Simulation summary

crystal; case; functional; mean bond length from W to the ligand's alcohol O [angstrom]; mean W–O_carboxyl distance [angstrom]; mean bond length ⟨W–O_oxo⟩ [angstrom]; mean bond length ⟨W–OH⟩ [angstrom]; mean W–O(aqua) distance [angstrom]; count of donated hydrogen bonds to outer-sphere water
[WO(C4H4O6)(OH)(H2O)] in water; "square pyramidal, doublet, ligand bound by 1 alcohol O and 1 carboxyl O, protonated at alcohol O and carboxyl O; ligand, in any protonation state: L-tartrate"; B3LYP-D4/C-PCM with 12 explicit outer waters; 1.965; 2.043; 1.716; 1.966; 2.044; 4